First-principles data

an O vacancy in amorphous InGaZnO4 of low density (5.53 g/cm³) (mean over samples) was studied in DD-PBE0 + transition-state theory with r2SCAN prefactors (remark: a learned potential made the glass; not checked against measurements), where its diffusion activation energy of the defect (charge state +2, 100–400 °C) equals 1.42 eV.